Simulation summary

Q: What does r2SCAN with a full core hole give for an O atom (neighbours Ga at 1.81 Å (which has 4 O), Zn at 1.93 Å (4 O), Zn at 1.93 Å (4 O)) in amorphous InGaZnO4 of low density (5.53 g/cm³) (defect-free, quenched sample 8, 1 eV broadening, energy scale calibrated to ZnO's measured peak) (remark: not checked against measurements; a learned potential made the glass)?
A: The absorption cross-section at the only O K-edge peak is 1.20 Mb.